anatase TiO2 in I41/amd, N on O's site next to Y on Ti's site, charge -1, spin 1/2, about C2v symmetry, nucleus: Ti with 5 O at 1.92 to 1.99 Å and 1 N at 1.97 Å, 1.97 Å from the atom with the most spin, mean of 2 alike by r²SCAN on HSE06 geometries (remark: this charge is never the stable one) → e²qQ/h of ⁴⁷Ti -8.99 MHz, Voronoi spin population of the atom -0.025 electrons